compound & system & theory & Bader charge of the reacting Co atom at the transition state [e] & Bader charge of the reacting Si atom at the transition state [e] & Bader charge of the reacting H atom at the transition state [e] \\
\hline
bare Co(0001) & reaction SiH3* → SiH2* + H* (further dissociation; following SiH4 → SiH3* + H*; the grafted Si is bonded to three Co of the surface), 0.84 nm² cell & r²SCAN+rVV10 & 0.04 & 1.50 & -0.30 \\